Calculated properties

When As1 Cu1 Se1 (Pbcn, orthorhombic) (share: 35) is calculated with HSE06 with 35% exact exchange, the HSE06 bandgap (35% HF exchange) is 0.97 eV.